Simulation summary

crystal & space group & case & functional & remark & calculated E$_{gap}$ [eV] & experimental value \\
\hline
L12 TbAl$_3$ & - & - & DFT-r2SCAN & 4f levels left out & 0.00 & - \\
BaPtGe & P2$_1$3 & - & DFT-PBE & - & 0.00 & - \\
perovskite KMgF$_3$ & Pm$\bar{3}$m & - & DFT-HSE06 & - & 9.61 & - \\
ZrPtGe & F-43m & - & DFT-r2SCAN & - & 1.35 & - \\
Cu$_4$TeI$_2$ & R3m & spin-unpolarized & HSE06+D3 & - & 1.38 & - \\
Cd$_2$SeS & Pmc2$_1$ & - & DFT-HSE06 & - & 1.84 & - \\
KLiTe & P4/nmm & - & DFT-HSE06 & - & 3.36 & - \\
CrCl2 & C2/m & - & HSE06+D3 & - & 3.29 & - \\
Ba$_5$Ta$_2$O$_{10}$ & C2 & - & DFT-r2SCAN & - & 3.25 & - \\
defect chalcopyrite CdAl$_2$Te$_4$ & - & - & an optimally tuned hybrid with spin-orbit coupling & - & 2.55 & - \\
CsAg(NO3)2 & C2/m & - & DFT-r2SCAN & - & 3.04 & - \\
NiCu$_3$As$_2$ & P4mm & - & DFT-r2SCAN & - & 0.00 & - \\
BaMgH$_4$ & Cmcm & - & DFT-HSE06 & - & 3.21 & - \\
Lu$_2$ThZrSb$_2$ & P222$_1$ & - & r²SCAN+rVV10 & - & 0.00 & - \\
NiO$_2$ & P4$_2$/mnm & - & DFT-HSE06 & - & 0.07 & - \\
TlLuO$_2$Cl$_2$ & P2$_1$/m & - & r²SCAN+rVV10 & - & 2.08 & - \\
Sn$_2$P$_2$Se$_6$ & P2$_1$/c & - & DFT-HSE06 & - & 1.71 & band gap 1.73 eV (single crystal) \\
Ba$_2$HgTeO$_6$ & R$\bar{3}$ & - & DFT-HSE06 & - & 1.70 & - \\
Hf$_2$Br$_6$Cl & P$\bar{1}$ & - & DFT-HSE06 & - & 1.24 & - \\
TmAgS$_2$ & I4$_1$md & - & DFT-HSE06 & 4f levels left out & 1.86 & - \\
Pt$_2$InSb & Pmmn & - & DFT-r2SCAN & - & 0.00 & - \\
tetragonal NdRh₂Si₂ & No. 139 & - & DFT-r2SCAN & 4f levels left out & 0.00 & - \\
ThNI & P4/nmm & - & DFT-HSE06 & - & 3.72 & - \\
KYSiS$_4$ & P2$_1$ & - & DFT-r2SCAN & - & 3.18 & - \\
BiBrCl$_6$ & C2 & - & DD-RSH-CAM with spin-orbit coupling & - & 3.75 & - \\
cubic PbZrO$_3$ & - & - & DFT-HSE06 & - & 3.48 & - \\
SrBNCl$_2$ & R3m & - & GW (G₀W₀@r²SCAN) & - & 6.09 & - \\
TlZn2Ga3S8 & P-4 & - & DFT-HSE06 & - & 2.64 & - \\
Sn$_4$TeSe$_3$ & Pm & - & DFT-HSE06 & - & 0.77 & - \\
Bi2O3 & I4/mmm & - & DFT-HSE06 & - & 0.51 & Bi2O3 (α): band gap 2.85 eV (indirect) \\
1T-GeTe2 & P-3m1 & - & r²SCAN+rVV10 & - & 0.00 & GeTe2 (phase not stated): optical gap 0.82 eV (film, annealed at 100 °C, partly crystallised, Tauc plot) \\
Cs$_3$GaSe$_3$ & P2$_1$/c & - & DFT-HSE06 & - & 3.26 & - \\